MgRh4Al3 in Cmmm | vdW-DF2 | density of states within about 0.2 eV of the Fermi level: 0.179 states/eV per atom
Bi4 Cr1 Te7 in C2/m, +1.6% biaxial strain in the (010) plane, other dimensions held | DFT-r2SCAN | net moment: 0.33 μB per atom
Cu1 La1 O1 Te1 in P4/nmm | DFT (LDA) (remark: doubtful: it includes the strain energy of another functional's geometry) | energy of formation: -2.03 eV per atom
Al3GaO4 in C2, +2% biaxial strain in the (001) plane, other dimensions held | PET-OMat-S (machine-learned potential) | energy relative to the unstrained cell: 9.428 meV/atom | mean in-plane stress, positive in tension: 5.390 GPa
Nb1 Rh12 V3 in Im3̄m | DFT-PBEsol | volume: 13.6 Å³ per atom
K3 Os1 S4 in I4/mmm, on the lattice of Rb3OsS4 | DFT-PBEsol | density of states within about 0.2 eV of the Fermi level: 0.728 states/eV per atom | spin polarisation near the Fermi level: 38.48 % | largest spin moment on one atom: 0.563 μB
Ge5 Ni4 V2 in Ibam, +2% uniaxial strain along [100] | PET-MAD-S 1.6 (machine-learned potential) | volume: 13.8 Å³ per atom
alpha-boron trioxide, +3% uniaxial strain along [0001], other dimensions held | DFT-r2SCAN | mean electron mass: 1.56 electron masses
P2 Sc1 Zr1 in R3̄m, +2.4% uniaxial strain along [0001] | optB88-vdW | density of states within about 0.2 eV of the Fermi level: 0.406 states/eV per atom | mean Fermi velocity: 5.891 10⁵ m/s
magnesium metaphosphate in P3̄1m | MACE-MPA-0 (machine-learned potential) | shear modulus (Hill average): 104.6 GPa | Young's modulus (Hill average): 258.7 GPa | elastic constant C11: 436.2 GPa | elastic constant C12: 123.2 GPa | elastic constant C13: 44.62 GPa | elastic constant C33: 252.6 GPa
VCoFe6Pt2Ni6 in Cm | DFT-PBEsol (remark: doubtful) | volume: 11.4 Å³ per atom
La1 Ni2 O6 Ta1 in R3 | PBEsol+U | largest spin moment on one atom: 1.761 μB
KNaZn3O4 in Cm, +2.25% biaxial strain in the (001) plane | DFT-r2SCAN | lattice constant a: 12.09 Å | lattice constant b: 3.447 Å | lattice constant c: 8.338 Å | density: 4.361 g/cm³ | mean distance to the nearest neighbour: 2.061 Å | shortest distance from Zn to its first shell of neighbours: 1.912 Å
Ge1 Ni2 S4 in Fd3̄m, +3% biaxial strain in the (001) plane | PET-OMat-S (machine-learned potential) | energy relative to the unstrained cell: 5.043 meV/atom | mean in-plane stress, positive in tension: 1.831 GPa
As1 Na6 P1 S8 in Pm, +1% uniaxial strain along [001] | DFT-r2SCAN | lattice constant a: 6.703 Å | lattice constant b: 8.476 Å | lattice constant c: 7.396 Å | density: 1.977 g/cm³ | mean distance to the nearest neighbour: 2.327 Å | shortest distance from P to its first shell of neighbours: 2.037 Å
ordered Cd₀.₂₅Hg₀.₂₅Zn₀.₅S in Aem2 | N12 | energy of formation: -0.53 eV per atom
Ag2TiWO6 in R3 | CHGNet 0.3.0+D3(BJ) (machine-learned potential) | bulk modulus: 87 GPa
FePtPd2 in P3m1, on the lattice of FeCoPd2 | PBEsol+DMFT | largest lasting moment of a d shell in the paramagnet: 2.550 μB | largest instantaneous moment of a d shell: 2.794 μB
Mn2 Mo1 S2 Se4 in P3m1 | r2SCAN+rVV10 | volume: 20.4 Å³ per atom
Br2 Cr1 I1 in C2, spins alternating (001) planes | DFT-HSE06 | net moment: 0.00 μB per atom
Ti2NbVO8 in P2/m | r2SCAN-L (remark: doubtful: the run may have ended in a false, metastable or unconverged electronic or spin state) | computed band gap: 0.00 eV
In4 S4 Sn1 in Pa3̄, on the lattice of In4SnSe4 | DFT-HSE06 | computed band gap: 1.79 eV
La4As2SSe2 in C2/m, +2% uniaxial strain along [010] | DFT-HSE06 | computed band gap: 0.00 eV
Al1 Ni12 Si3 in P4/mmm | MACE-MPA-0 (machine-learned potential) | elastic constant C44: 129.5 GPa | Poisson's ratio (Hill average): 0.297 | longitudinal speed of sound in a polycrystal: 6.369 km/s | transverse speed of sound in a polycrystal: 3.422 km/s | elastic Debye temperature: 513.1 K